HSE06 run on Al-Zr-Sn compound AlZr2Sn (I4/mmm, No. 139) finished: E_form = -0.51 eV per atom
MS1 run on AgInSiSe4 (I-4, No. 82) finished: E_form = -0.42 eV per atom
MS-PBEl run on La4CSeS2 (P2/m, No. 10) finished: E_form = -1.63 eV per atom
RPA@r²SCAN run on TiPtS2Se2 (P3m1, No. 156) finished: E_form = -0.88 eV per atom
PET-OMat-S (machine-learned potential) run on Au-Ag-Pd-In compound Au2AgPdIn2 (P-4m2, No. 115) finished: E_form = -0.15 eV per atom
MACE-MPA-0 (machine-learned potential) run on AlIn2Se2P2 (C2/m, No. 12) finished: E_form = -0.19 eV per atom
WC run on WZrTa2Ge2 (tungsten zirconium tantalum germanide) (I4mm, No. 107) (remark: doubtful: it includes the strain energy of another functional's geometry) finished: E_form = -0.23 eV per atom
HSE06 run on LaZnN (lanthanum zinc nitride) (P4_2/mmc, No. 131) (remark: doubtful: it includes the strain energy of another functional's geometry) finished: E_form = -0.50 eV per atom
HSE06 run on Ga2AlSbAs2 (Cm) (remark: doubtful: it includes the strain energy of another functional's geometry) finished: E_form = -0.41 eV per atom
PBEsol run on Ti3TaAl4 (C2/m) finished: E_form = -0.37 eV per atom
AM05 run on Cu2AgVTe4 (P-42m) finished: E_form = -0.06 eV per atom
MACE-MPA-0 (machine-learned potential) run on Hg2GeSiAs4 (I-4) finished: E_form = 0.05 eV per atom
PBEsol run on HfZrWC2 (hafnium zirconium tungsten carbide) (R3m, No. 160) finished: E_form = -0.64 eV per atom
RPA@r²SCAN run on Zr2Se (zirconium selenide) (P-3m1, No. 164) finished: E_form = -0.97 eV per atom
AM05 run on tetragonal SrNbO3 (remark: doubtful: it includes the strain energy of another functional's geometry) finished: E_form = -2.82 eV per atom
HSE06 run on MgCd5S4Te2 (Cm, No. 8) finished: E_form = -0.80 eV per atom